## Cu$_{3}$TiTe$_{2}$S$_{2}$ (space group Cmm2)
r²SCAN results
g(E$_{F}$): 0.49 per eV per atom

## La(SeO3)2 (space group C2/c)
r²SCAN results
g(E$_{F}$): 0.16 per eV per atom

## Am6HfO12 (space group R-3)
r²SCAN results
g(E$_{F}$): 0.55 per eV per atom

## Zr$_{20}$Ge$_{13}$ (space group P2/m)
r²SCAN results
g(E$_{F}$): 0.46 per eV per atom

## Y$_{3}$Ag$_{4}$Sn$_{2}$Si$_{2}$ (space group Immm)
r²SCAN results
g(E$_{F}$): 0.23 per eV per atom

## Mg$_{10}$Ag$_{3}$Ga$_{3}$ (space group P-62m)
r²SCAN results
g(E$_{F}$): 0.24 per eV per atom

## ScMgCuGa (space group F-43m)
r²SCAN results
g(E$_{F}$): 0.32 per eV per atom

## ZnInSnS$_{4}$ (space group Imma)
r²SCAN results
g(E$_{F}$): 0.28 per eV per atom

## TiRhSn (space group P-62m)
r²SCAN results
g(E$_{F}$): 0.34 per eV per atom

## Am$_{6}$ZrO$_{12}$ (space group R-3)
r²SCAN results
g(E$_{F}$): 0.55 per eV per atom

## W$_{6}$Mo$_{3}$Cr (space group P2$_{1}$/m)
r²SCAN results
g(E$_{F}$): 0.47 per eV per atom

## Mo3Ni2Pt4 (space group C2/m)
r²SCAN results
g(E$_{F}$): 0.82 per eV per atom

## Mg2RhPd (space group P4/mmm)
r²SCAN results
g(E$_{F}$): 0.25 per eV per atom

## Y$_{3}$Ti$_{2}$Al$_{9}$ (space group Immm)
r²SCAN results
g(E$_{F}$): 0.36 per eV per atom

## LaRh$_{3}$ (space group R-3m)
r²SCAN results
g(E$_{F}$): 0.99 per eV per atom

## La$_{3}$CoGe$_{3}$ (space group C2/m)
r²SCAN results
g(E$_{F}$): 0.54 per eV per atom

## W2Cr3B4 (space group P21/c)
r²SCAN results
g(E$_{F}$): 0.55 per eV per atom

## RhTeS (space group P2$_{1}$/c)
r²SCAN results
g(E$_{F}$): 0.67 per eV per atom

## MnRhIrO$_{6}$ (space group P-31c)
r2SCAN+U results
g(E$_{F}$): 0.34 per eV per atom

## Y$_{2}$FePt$_{4}$Si$_{3}$ (space group P-4m2)
r²SCAN results
g(E$_{F}$): 0.34 per eV per atom

## Tb$_{4}$Ni$_{13}$C$_{4}$ (space group Cmmm)
r²SCAN results
g(E$_{F}$): 0.47 per eV per atom

## thallium silver manganese bromide (Tl2AgMnBr6) (space group C2/m, no. 12)
r2SCAN+U+rVV10 results
g(E$_{F}$): 0.13 per eV per atom

## Y$_{3}$Mg$_{3}$Pt$_{2}$Cu (space group P-62m)
r²SCAN results
g(E$_{F}$): 0.75 per eV per atom

## La2PdAgAs2O2 (space group P-4m2)
r²SCAN results
g(E$_{F}$): 0.48 per eV per atom